Simulation summary

* Al(CH3)2F* dissociation to Al(CH3)2* + F* at the (111) surface of molybdenum: rev-vdW-DF2 stretched Al-F bond length in the TS geometry (bond breaking) 3.86 Å, modulus of the imaginary harmonic frequency of the transition structure on a rigid slab 94 cm⁻¹, total net Bader charge of the adsorbed species in the TS geometry -0.53 e, E_ZPE(TS) − E_ZPE(IS) -0.02 eV
* elementary step Al(CH3)ClF* + * → Al(CH3)Cl* + F* on Al3Ti(110) with Al termination: rev-vdW-DF2 stretched Al-F bond length in the TS geometry (bond breaking) 2.75 Å, modulus of the imaginary harmonic frequency of the transition structure on a rigid slab 96 cm⁻¹, total net Bader charge of the adsorbed species in the TS geometry -1.45 e, E_ZPE(TS) − E_ZPE(IS) -0.02 eV